DFT results

Within transition-state theory on r²SCAN+rVV10 (no better than guessing on published processes), the initial uptake of (1-ethyl-1,4-cyclohexadiene)(ethylbenzene)ruthenium after the inhibitor acetic acid (100 Pa; a layer with a one-molecule gap in each cell wherever it stays) on bare TiN(100) compared with a-Si3N4 terminated by 4.3 NH2 and 4.3 NH groups per nm² (gas-phase precursor at a pressure of 10 Pa) (remark: this method missed its lab check on sticking probabilities; first steps on ideal surfaces, not a film's selectivity; one patch of a glass that a learned potential made; the slab has a lower form; this approach missed its lab check on selectivity; uptake on Si3N4 is rough; uptake on TiN(100) is rough) is found to have a log10 of the uptake rate ratio, TiN(100) versus Si3N4, 150 °C of -8.0, a log10 of the uptake rate ratio, TiN(100) versus Si3N4, 250 °C of -7.7 and a log10 of the uptake rate ratio, TiN(100) versus Si3N4, 350 °C of -7.5.